First-principles data

Task: estimate the transition-state theory on HSE06-D3(BJ)//r2SCAN+rVV10 result for the reaction PH2(tBu) → C4H10P* + H* (by P-H scission, with the H going to the surface's O, opening one of the surface's Si-O bonds; PH2(tBu) = (tert-butyl)phosphine) on dried amorphous SiO2, with strained, exposed Si and 1.4 free OH per nm² (1.45 nm² cell, gas at 10 Pa) (remark: r2SCAN+rVV10 missed its lab check on sticking probabilities; one patch of a glass that a learned potential made; the product can fall back, so it assumes a further step that takes 1 s; the slab has a lower form).
Answer: lg(r_net / s⁻¹) per site, competing pathways excluded, T = 150 °C 1.6, lg(r_net / s⁻¹) per site, competing pathways excluded, T = 250 °C 0.3, lg(r_net / s⁻¹) per site, competing pathways excluded, T = 350 °C -1.8 and lg(r_net / s⁻¹) per site, competing pathways excluded, T = 450 °C -3.3

Task: estimate the PBEsol on r2SCAN+rVV10 geometries result for an unsupported (011̄2) slab of corundum-type α-Al₂O₃ (space group R3̄c) containing 8 cation layers (indexed on a 4.8 × 4.8 × 13.0 Å cell, with 1 H2O taken up on each face per 24 Å² cell) (remark: not checked against measurements).
Answer: relative energy (bulk R3̄c corundum plus free H₂O at 0 K taken as zero) 144.7 meV per cation

Task: estimate the BEEF-vdW on rescaled rev-vdW-DF2 geometries result for Ga in place of one Si atom in the top plane of the Si-terminated hexagonal MoSi2(10-11) surface (remark: the same calculation in rev-vdW-DF2 missed its lab check on pure metals).
Answer: Ga-on-Si defect formation energy E_f (chemical potentials: gas-phase GaH₃ − 3/2 H₂ for Ga, elemental solid for Si) -1.39 eV and energy of the impurity at this site relative to the same kind of site 4.5 Å deep (negative means more stable here) -0.63 eV

Q: What does B2GP-PLYP-D3(BJ)//ωB97X-D3(BJ) give for the gas-phase dissociation GeH3I → GeH2I + H (remark: not checked against measurements)?
A: The 0 K bond dissociation energy is 3.37 eV.

Q: What does r2SCAN+rVV10 give for a freestanding Hf₀.₅Zr₀.₅O₂ membrane with (112) faces and 8 cation layers, derived from the tetragonal P42/nmc polymorph (indexed on a 3.6 × 3.6 × 5.2 Å cell, Hf and Zr in alternate planes, with 1 × (O replaced by NH) on each face per 37 Å² cell) (remark: not checked against measurements; it may have no barrier to the lower form; only metastable)?
A: The surface energy per unit area (mean of both faces, relative to the crystal and free NH3 and H2O at 0 K) is 2.4 J/m², the energy measured from bulk monoclinic (P21/c) and reservoirs of free NH₃ and H₂O at 0 K is 779.1 meV per cation and the ΔE above the lowest-energy configuration found for the same film is 15 meV per cation.

Task: estimate the optB88-vdW//rev-vdW-DF2 result for the reaction Ir(EtCp)(cod)* → Ir(cyclo[C(CHCH3)CHCHCHCH])(cod)* + H* on Ir(111) precovered with 3.7 NH per nm² (1.61 nm² cell, cod: 1,5-cyclooctadiene) (remark: the same calculation in rev-vdW-DF2 missed its lab check on clean surfaces' barriers; the search may have missed a lower arrangement of the layer).
Answer: activation energy from the adsorbed reactant 1.19 eV

Q: What does RPBE//r2SCAN+rVV10 give for the etch step *RuO3 + *F → RuO3F(g) (the Ru is an adatom, and takes F from the terrace) on Ru(0001) with a terrace F coverage of 1.0 nm⁻² (1.01 nm² cell) (remark: not checked against measurements; other bonds change too)?
A: The activation energy Ea is 0.54 eV.

Q: What does r2SCAN give for dissolved W in Mo2C (space group Pbcn) (rich limits set by the pure elements or spontaneous vacancies, ignoring other compounds) (remark: this method missed its lab check)?
A: The equilibrium activation energy Q for diffusion via Mo vacancies in the Mo-rich limit, measured from its lowest-energy site is 5.18 eV and the equilibrium activation energy for diffusion by the Mo vacancy mechanism, relative to its most stable site (C-rich limit) is 4.92 eV.

Task: estimate the r2SCAN+rVV10//rev-vdW-DF2 result for the loss of one F atom from adsorbed Al(CH₃)₂F to the Al/Rh-terminated RhAl(110) surface, leaving Al(CH₃)₂* and F* (remark: the same calculation in rev-vdW-DF2 missed its lab check).
Answer: activation energy from the adsorbed reactant 1.05 eV and apparent activation energy relative to the gas-phase reactant -0.96 eV

Task: estimate the r2SCAN result for an O atom (bonded to 1 Ga and 2 Zn; 2.56 Å from the defect) at an O vacancy (charge 0; the missing O was bonded to 1 In, 1 Ga and 2 Zn; nearest metals Ga at 1.8 Å, In at 2.3 Å, Zn at 2.5 Å, Zn at 2.5 Å and Zn at 3.2 Å) in am-InGaZnO₄ (remark: not checked against measurements; a learned potential made the glass; with the core hole its sign may differ).
Answer: initial-state chemical shift of the O 1s binding energy from its mean in the defect-free film -0.47 eV and O 1s binding energy shift in the initial-state approximation, relative to the same atom without the defect 0.27 eV

Q: What does r2SCAN+rVV10 give for the etch step (*N)2(*NH)Ge(NH2) + HCl(g) → (*N)2(*NH)GeCl + NH3(g) (HCl replacing NH2; Ge in place of the reacting Si atom) on β-Si₃N₄(0001) with surface group densities of 6.0 nm⁻² for NH₂ and 6.0 nm⁻² for NH (1.50 nm² cell) (remark: the saddle covers only a later part of the step; so low a frequency is only rough)?
A: The lower limit of the transition-state imaginary vibrational frequency is 190 cm⁻¹.

Q: What does ωB97M-V/C-PCM//B3LYP-D4 give for the wet-etch step in which aqueous H₃O⁺ breaks the Si-F bond of Si(SiH₃)₃-F (a model cluster for silicon previously etched with a halogen) by acid hydrolysis (3 further explicit waters, etchant at 1 mol/L, direct path with no adduct) (remark: this method missed its lab check; a structure keeps a stray imaginary mode; rough, as its top isn't a saddle; probably too high, as the hydronium must stay beside the bond)?
A: The Gibbs energy of activation at 25 °C taken as the largest increase from the reactants or any preceding minimum is 106.8 kJ/mol and the log10 of the Eyring rate constant per bond (s⁻¹) at 25 °C and 1 M etchant is -5.9.

Task: estimate the PBE0-D3(BJ)/SMD//B3LYP-D4 with no outer waters result for C₃H₄N₂ binding to [Co(C₃H₄N₂)(H₂O)₅]²⁺ in water (giving [Co(C₃H₄N₂)₂(H₂O)₄]²⁺ + H₂O) (ligand, in any protonation state: imidazole) (remark: the same calculation in ωB97M-V/SMD missed its lab check; the method's mean absolute error on like measurements is 8.8 log units).
Answer: log10 of the complex formation constant at 25 °C 3.9

Q: What does ωB97M-V//ωB97X-D3(BJ) give for gaseous WF2⁻ (quartet, anion of: tungsten difluoride) (remark: the doublet is spin-contaminated, so the true gap may differ much; a ground state's spin is unsure)?
A: The electronic spin-state splitting E_doublet − E_quartet is 0.25 eV.

Task: estimate the CCSD(T)//ωB97X-D3(BJ) result for the gas-phase dissociative ionization e⁻ + CrS3 → CrS2 + S⁺ + 2 e⁻ (remark: not checked against measurements; some of this molecule's thresholds have a large triples correction).
Answer: thermochemical onset at 0 K 13.69 eV

Q: What does r2SCAN-D4/SMD//B3LYP-D4 give for the aqueous reaction H2O2 + GeH2(GeH3)2 → H2O + GeH2(GeH3)(OGeH3) (undissociated molecules at 1 mol/L in pure water, no explicit solvent) (remark: checked against only a few measurements)?
A: The free-energy change ΔG from reactants to products at 25 °C is -334.5 kJ/mol.

Task: estimate the ωB97X-D3(BJ) result for gaseous InMe(OH)⁺ (singlet, cation of: hydroxo(methyl)indium).
Answer: In–C distance 2.073 Å, In–O distance 1.893 Å and angle C-In-O 174 deg

Q: What does r2SCAN on r2SCAN+rVV10 geometries give for a freestanding (001)-oriented HfO₂ thin film 6 cation layers thick, cut from the ferroelectric orthorhombic Pca2_1 phase (polar axis c, at +1.5% biaxial strain, bare, faces named by its polarization as cut) (remark: not checked against measurements)?
A: The bulk energy change from the unstrained monoclinic (P21/c) phase to the parent crystal at the slab's strain is 77.1 meV per cation.

Q: What does PBE0-D3(BJ)//ωB97X-D3(BJ) give for the gas-phase dissociative ionization e⁻ + GeMe3(NEt2) → GeMe2(NEt2)⁺ + CH3 + 2 e⁻ (remark: not checked against measurements)?
A: The thermochemical onset at 0 K is 8.74 eV.

Task: estimate the r2SCAN+rVV10 result for TiO₂ (anatase, 8 f.u. cell, 2 Hf in place of Ti) (one quasi-random cell, stress-free, space group C2/m) (remark: not checked against measurements; functionals give different space groups).
Answer: O-projected weight of the valence band edge 0.97 and Ti-projected weight of the conduction band edge 0.97

Q: What does r2SCAN on HSE06 geometries give for the (Crᵢ + Al_Si) complex in c-Si (charge 0, spin 5/2, about C3v symmetry, nucleus: Cr with 9 Si at 2.50 to 2.77 Å and 1 Al at 2.51 Å, part of the defect and with the most spin)?
A: The Voronoi spin population of the atom is 3.735 electrons.

Q: What does optB86b-vdW give for single-layer InSe stacked on polar single-layer Al₂Te₃ with the α-In₂Se₃ structure (1×1 on 1×1 cells, the polar layer strained to fit, as the polar layer's dipole switches from away from InSe to toward it) (remark: not checked against measurements; rough, as the gap is nearly or fully closed)?
A: The energy change ΔE is 0.38 meV/Å², the Δ[φ(vacuum above) − φ(vacuum below)] is 2.360 V, the shift in CB offset, InSe edge minus polar-layer edge is -1.122 eV and the change in the site-averaged electrostatic potential difference (InSe minus polar layer) is 1.088 V.

Task: estimate the B2GP-PLYP-D3(BJ)//ωB97X-D3(BJ) result for the reaction ZrF₄(CO)(g) → ZrF₃(CO)(g) + F(g) (remark: not checked against measurements).
Answer: 0 K bond dissociation energy 6.49 eV

Q: What does HISS give for V_C in cubic C (space group Fd3̄m) (net spin 1 μB at charge +1 and 0 μB at charge 0) (remark: the spin is unsure; may be a broken-symmetry spin state; this method missed its lab check)?
A: The (0/+1) thermodynamic transition level above the valence band edge is 0.72 eV and the (0/+1) thermodynamic transition level below the conduction band edge is 5.30 eV.

Task: estimate the HSE06 + Boltzmann transport with a constant mean free path result for hexagonal Zr₂NiP₂ (space group P6₃/mmc) (r2SCAN structure) (remark: not checked against measurements).
Answer: relative resistivity change in a transverse magnetic field (orbital effect, averaged over three axes, B times mean free path of 100 T nm) 3.2 %, relative resistivity change in a transverse magnetic field (orbital effect, averaged over three axes, B times mean free path of 1000 T nm) 98 %, longitudinal orbital MR (three-axis average, field × mean free path = 100 T nm) 1.3 % and longitudinal orbital MR (three-axis average, field × mean free path = 1000 T nm) 16 %

Q: What does LC-ωPBE-D3(BJ)/SMD//B3LYP-D4 give for the Si-Br cleavage reaction between the HF₂⁻ anion and halogen-etched silicon in aqueous media (cluster model: Si(SiH₃)₃-Br) (3 further explicit waters, etchant at 1 mol/L, associative path) (remark: this method missed its lab check; no saddle was found, so a constrained structure stands in for it)?
A: The G(TS1) − G(separated reactants) for Si–F formation at 25 °C is 32.4 kJ/mol and the G_rel(TS2) at 25 °C (Si–Br bond rupture, isolated reactants = 0) is 38.5 kJ/mol.

Task: estimate the r2SCAN+rVV10 result for Mo_5 on clean AlN(101̄0) (lowest form found, unreacted with the surface) (remark: this method missed its lab check; a larger cell may hold a lower, longer shape).
Answer: energy gain per atom on clustering of isolated adatoms (positive if clustering is favorable) 1.73 eV, dissociation energy for loss of one atom as an isolated adatom 2.47 eV, excess energy per atom relative to the bulk metal 2.07 eV, per-atom atomization energy of the supported cluster, to free atoms and the bare surface 3.92 eV and E_3 + E_2 − EN (adsorbed clusters, N the total number of atoms) 2.31 eV

Q: What does r2SCAN+rVV10 give for Pca2₁ Hf₀.₅Zr₀.₅O₂ with 6.25% Dy on cation sites, compensated by vacancies on 1.56% of O sites (stress-free, one quasi-random Hf15Zr15Dy2O63 cell, single domain, axis 1 the long one and 3 along the polarization as counted from fluorite)?
A: The clamped-ion piezoelectric coefficient e33 is 0.60 C/m², the internal-strain term of e33 is -2.06 C/m² and the C33 at fixed internal atomic coordinates is 429 GPa.

Q: What does ωB97M-V/SMD//B3LYP-D4 with no outer waters and a literature proton hydration energy give for [Zn(NH₃)₃(H₂O)₃]²⁺ = [Zn(NH₃)₃(OH)]⁺ + 2 H₂O + H⁺ (aqueous) (remark: this method missed its lab check; the method's mean absolute error on like measurements is 4.1 log units)?
A: The −log₁₀ Ka (T = 25 °C) is 3.9 and the ΔrG⦵(25 °C) is 22.2 kJ/mol.

Q: What does optB88-vdW//r2SCAN+rVV10 give for the reaction [C5H7O2]* + Hf(NMe2)4 → NMe2* + [C5H7O2]Hf(NMe2)3* (Hf(NMe2)4 = tetrakis(dimethylamido)hafnium) at a full inhibitor layer of acetylacetone (enol) (bound by Hacac → C5H7O2* + ½ H2; 2.7 per nm²), less one molecule per cell, on bare Cu(111) (1.48 nm² cell) (remark: not checked against measurements; from a constrained structure, not a true saddle)?
A: The ΔETS (vs. separated reactants) is -1.43 eV and the barrier height measured from the adsorbed state is -0.22 eV.

Task: estimate the scalar-relativistic r2SCAN result for the isolated neutral Se–Sb diatomic system (lowest electronic state found, relative to the separate atoms) (remark: not checked against measurements).
Answer: interaction potential at an internuclear distance of 1.3 Å 55.56 eV, interaction potential at an internuclear distance of 1.4 Å 36.22 eV, interaction potential at an internuclear distance of 1.5 Å 22.93 eV, interaction potential at an internuclear distance of 1.6 Å 13.75 eV, interaction potential at an internuclear distance of 1.8 Å 3.199 eV and interaction potential at an internuclear distance of 2 Å -1.381 eV

Task: estimate the binary-encounter-Bethe (BEB) theory on Hartree-Fock orbitals with an ωB97M-V threshold result for gaseous W(C6H6)(CO)3 (name: (benzene)tricarbonyltungsten) (remark: not checked against measurements; Hartree-Fock's electronic state may differ from DFT's).
Answer: maximum total electron ionization cross section σ_max 25.9 Å² and incident electron energy at maximum ionization cross section 79 eV